Calculated properties

Compound; Case; Method; Remark; Highest occupied level of the slab (before the step, relative to vacuum) [eV]; Lowest unoccupied level of the slab (before the step, relative to vacuum) [eV]; Change in the cell's outward dipole (at the transition state, from the surface before the step) [e Å]
non-crystalline SiO2 bearing 4.1 surface OH groups per nm²; "reaction O-H* + O-B(OEt)2* → (O)2B(OEt)* + EtOH (later ligand exchange; following O-H* + B(OEt)3 → O-B(OEt)2* + EtOH; the grafted B is bonded to one O of the surface), computational cell spanning 1.45 nm^2"; r2SCAN+rVV10; one patch of a glass that a learned potential made; -7.58; -1.62; 0.08